First-principles data

Zr3GeO8 (Pmmm), +2% uniaxial strain along [010] by HSE06@PBE -> computed Eg 3.0 eV
ZrCo2Si2 (I4/mmm), +1% biaxial strain in the (001) plane by r²SCAN -> computed Eg 0.0 eV
Al2GaPAs2 (P3m1), +0.5% uniaxial strain along [0001] by HSE06@PBE -> computed Eg 1.9 eV
LiH (Fm-3m), -3% biaxial strain in the (111) plane, other dimensions held by HSE06@PBE -> computed Eg 3.9 eV